Computed values

rev-vdW-DF2//r²SCAN+rVV10 predicts that W(110) slab, initially bare, with S surface coverage of 10.6 atoms per square nanometre (0.85 nm^2 surface supercell) (remark: r2SCAN+rVV10 missed its lab check on level shifts) has a work function of 5.11 eV and a ΔΦ relative to the unmodified surface of 0.11 eV.

rev-vdW-DF2 gives adsorbed NO on Al/Cu-terminated η2-CuAl(001), axes b < c < a (cell cross-section 1.23 nm^2) (remark: the surface itself rearranges; at best metastable in rev-vdW-DF2) a work function for an areal density of 5.7 adsorbates per nm² of 5.59 eV and an adsorbate Bader charge, averaged over the adlayer, at 5.7 adsorbates/nm² of -2.18 e.

rev-vdW-DF2//r²SCAN+rVV10 gives the clean ZrN(100) surface after uptake of 4.8 S atoms/nm² (0.84 nm^2 surface supercell) (remark: a rebuilt layer, which a real surface needn't reach) a work function of 5.38 eV and a ΔΦ relative to the unmodified surface of 2.65 eV.

rev-vdW-DF2 gives an adlayer of atomic N on Si/Ti-terminated Ti5Si3(0001) (1.44 nm² cell) (remark: the program warned about an electronic state) a work function for an areal density of 0.7 adsorbates per nm² of 4.57 eV and an adsorbate Bader charge, averaged over the adlayer, at 0.7 adsorbates/nm² of -1.76 e.

PBEsol on rescaled r²SCAN geometries gives a free-standing 1.17 nm thick (10-10) film of Ru in P63/mmc (10 atomic layers, both faces Ru-terminated and cut 0.78 Å above the next layer, with 8.7 F atoms/nm² adsorbed in an ordered layer on the top face) (remark: this method missed its lab check on elements' work functions) a WF (avg. of top and bottom faces) of 5.61 eV.

rev-vdW-DF2//r²SCAN+rVV10 gives Rh(111) slab, initially bare, with Cl surface coverage of 16.1 atoms per square nanometre (0.75 nm^2 surface supercell) (remark: a rebuilt layer, which a real surface needn't reach; r2SCAN+rVV10 missed its lab check on level shifts; r2SCAN+rVV10's magnetism here may be an artefact) a work function of 7.05 eV and a ΔΦ relative to the unmodified surface of 1.61 eV.

PBEsol on rescaled r²SCAN geometries predicts that a freestanding 0.64-nm-thick (110)-oriented thin film of HfN in #225 (number of atomic layers N = 4) (remark: this method missed its lab check on elements' work functions) has a work function of 3.58 eV.

RPBE on rescaled r²SCAN geometries gives a free-standing [0001] NW (diameter 0.44 nm) of Pd₂Al₃ in #164 (wire stoichiometry Al₃Pd₂, 5 atoms in the 1D unit cell) (remark: this method missed its lab check on elements' work functions) a work function of 4.07 eV.

RPBE on rescaled r²SCAN geometries gives a freestanding 2.94-nm-thick (110)-oriented thin film of MoSi₂ in #139 (slab of 13 atomic layers, ordered O adlayer (5.6 atoms/nm²) on the top surface) (remark: this method missed its lab check on elements' work functions) a WF (avg. of top and bottom faces) of 4.27 eV.

rev-vdW-DF2 gives an adlayer of NH2 on Al/Cu-terminated θ-CuAl2(101) (1.41 nm² cell) a work function for an areal density of 0.7 adsorbates per nm² of 4.29 eV, an adsorbate Bader charge, averaged over the adlayer, at 0.7 adsorbates/nm² of -0.69 e, a work function for an areal density of 7.1 adsorbates per nm² of 2.65 eV and an adsorbate Bader charge, averaged over the adlayer, at 7.1 adsorbates/nm² of -0.81 e.

rev-vdW-DF2 predicts that an adlayer of C₂H₅ on Al-terminated D023-ZrAl₃(110) (cell cross-section 1.47 nm^2) (remark: the surface itself rearranges) has a work function for an areal density of 8.2 adsorbates per nm² of 4.31 eV and an adsorbate Bader charge, averaged over the adlayer, at 8.2 adsorbates/nm² of -0.70 e.

rev-vdW-DF2 gives a methylcyclopentadienyl (MeCp) adlayer on the (100) face of iridium (cell cross-section 1.86 nm^2) a work function for an areal density of 0.5 adsorbates per nm² of 5.13 eV, an adsorbate Bader charge, averaged over the adlayer, at 0.5 adsorbates/nm² of -0.09 e, a work function for an areal density of 1.1 adsorbates per nm² of 4.66 eV, an adsorbate Bader charge, averaged over the adlayer, at 1.1 adsorbates/nm² of -0.15 e, a work function for an areal density of 1.6 adsorbates per nm² of 4.28 eV and an adsorbate Bader charge, averaged over the adlayer, at 1.6 adsorbates/nm² of -0.20 e.